First-principles data

According to r²SCAN, the pyrite-type MgF2(221) surface has a surface energy γ of 0.84 J m-2.

At the r²SCAN level, the Cd11Ba(111) surface [I41/amd] shows a surface energy γ of 0.75 J m-2.

At the r²SCAN level, IrLaAs [I41md] shows a surface energy γ of the lowest-energy face in its most stable termination of 0.94 J m-2.

According to r²SCAN+rVV10, the Bi2TlCa(212) surface [P4/mmm] has a WF of 3.74 eV.

At the r²SCAN, from the elastic constants level, PbMg7Sc16O32 [P-43m] shows a longitudinal sound velocity vl (polycrystalline average) of 7.98 km s⁻¹, a S-wave velocity VS of the polycrystalline aggregate of 4.28 km s⁻¹ and a ΘD (elastic) of 616 K.

At the r²SCAN level, HfCu2Ba2Se5 [C2/m] shows a calculated electronic band gap of 0.27 eV.

According to r²SCAN, GaCr5 [Cmmm] has a calculated electronic band gap of 0.00 eV.

At the r²SCAN+rVV10 level, the Al8In3WSb12(101) surface [P1] shows a surface energy γ of 0.66 J m-2.

According to r²SCAN, Ca3Mg4In4 [Immm] has a volumetric mass density of 3.79 g cm⁻³, an energy relative to the most stable decomposition products of 17 meV atom⁻¹, an atomization energy per atom of 2.44 eV per atom and a DOS at EF of 0.49 per eV per atom.

According to r²SCAN+rVV10, GaCdSbS [Pca21] has a volumetric mass density of 5.25 g cm⁻³, an energy relative to the most stable decomposition products of 28 meV atom⁻¹ and an atomization energy per atom of 3.03 eV per atom.

At the r²SCAN level, BaAu2Bi2 [P21/m] shows a volumetric mass density of 10.89 g cm⁻³, an energy relative to the most stable decomposition products of -8 meV atom⁻¹, an atomization energy per atom of 3.25 eV per atom and a DOS at EF of 0.35 per eV per atom.

According to r²SCAN, the ScBiO4(101) surface [P2/c] has a surface energy γ of 1.05 J m-2.

According to r²SCAN, Zr9S2 [I41/amd] has a net magnetization of 0.00 Bohr magnetons per atom.

According to r²SCAN, the (131) surface of TiNb2C2 [C2/c] has a surface energy γ of 2.14 J m-2.

At the RPBE level, Be3Ta2 [Cmcm] shows a RPBE adsorption energy of H of -0.879 eV.

At the r²SCAN level, the RuZnO4(110) surface [Cmmm] shows a surface energy γ of 0.96 J m-2.

At the HSE06 level, AlGa15La16O48 [R-3] shows a calculated electronic band gap of 5.63 eV.

At the r²SCAN (on a learned potential's structures, which DFT didn't relax again where its forces were small, with any size correction from that potential's own relaxations) level, InLuO3 [P63cm] (remark: here with no correction for the supercell's size) shows a hydrogen interstitial migration energy along the most favorable pathway of 0.65 eV.

According to r²SCAN+rVV10, CuV3O8 [C2/m] has a net magnetization of 0.00 Bohr magnetons per atom.

According to r²SCAN, SnPtBa [Pnma] has a modulus of elasticity in shear of 25 GPa and a Young's modulus of 68 GPa.

At the r²SCAN+rVV10 level, LiLaC2N4 [P21/m] shows a minimum eigenvalue of the hole effective-mass tensor of 0.63 m₀, an effective hole mass mh* along the direction of largest mass of 2.06 m₀, a splitting between the spin-up and spin-down valence band maxima of 0.00 eV and an energy separation to the next band at the valence band maximum of 0.27 eV.

At the r²SCAN level, Mn8Co [I4/mmm] shows a formation enthalpy of -0.07 eV per atom.

At the r²SCAN level, Al4Ta2Sc [I4/mmm] shows a volumetric mass density of 6.92 g cm⁻³, an energy relative to the most stable decomposition products of 25 meV atom⁻¹, an atomization energy per atom of 5.29 eV per atom and a DOS at EF of 0.35 per eV per atom.

At the r²SCAN level, TlTh2 [I4/mcm] shows an incompressibility of 70 GPa.